First-principles data

Cu (No. 225), diffusion of interstitial chlorine, at the highest-energy saddle point for 3D diffusion, Cl coordinated by 4 Cu by r2SCAN meta-GGA => closest Cl-Cu contact 2.08 Å, d(Cl–nearest ideal Cu site) 1.49 Å, chlorine hopping distance 1.34 Å